Calculated properties

Ga-site-doped GaSb (F-43m) with 2.7×10²⁰ Si atoms per cm³ (1.56% of that sublattice), neutral dopants in a periodic supercell, lattice constants fixed at the undoped r2SCAN+rVV10 values, without SOC | TASK on r2SCAN geometries (remark: the same calculation in HSE06 missed its lab check; the sampled k-points may miss some valleys) | Fermi level above the valence band edge 1.303 eV | rise of the absorption edge 0.431 eV | optical effective mass of the electrons 0.164 m_e | unscreened plasma energy 1.52 eV
Ge-doped cubic BN (F-43m) with 3.12% of the B sites substituted (2.7×10²¹ cm⁻³), neutral dopants in a periodic supercell, undoped r2SCAN lattice parameters, without SOC | LAK on r2SCAN geometries (remark: the same calculation in HSE06 missed its lab check) | Fermi level above the valence band edge 6.051 eV | optical effective mass of the electrons 0.456 m_e | unscreened plasma energy 2.84 eV